Simulation summary

Within PBEsol, BeMn4Se2Te3 (#8) (remark: not the ground state) is found to have a magnetic moment of 1.97 μB per atom.